Simulation summary

rev-vdW-DF2 gives the band of the antisymmetric Mo-Cl stretch of Cl bonded to Mo (mixed with the skeletal bend at Mo bonded to two Cl, N and two O; one mode per cell) at the reacting site after the step O-MoOCl3* + NH3 → O-MoOCl2(NH2)* + HCl (earlier: MoOCl4 binds at O-H and loses Cl as HCl) on Q³ α-cristobalite SiO2(101) surface (4.9 SiOH nm⁻²) (supercell cross-section 1.6 nm²) (remark: the product may have lower forms) a bond length averaged over the stretching bonds of 2.398 angstrom.

rev-vdW-DF2 gives the band of the antisymmetric C-H stretch of CH3 bonded to C (2 modes per cell) at the reacting site after the step Si-H* + Ru(EtCp)(dmpd) → Si-Ru(EtCp)* + Hdmpd (dmpd = 2,4-dimethylpentadienyl) on H/Si(100)-(2×1) at 1 ML coverage (one H on each dimerized Si) (supercell cross-section 1.2 nm²) (remark: the product may have lower forms) a bond length averaged over the stretching bonds of 1.102 angstrom.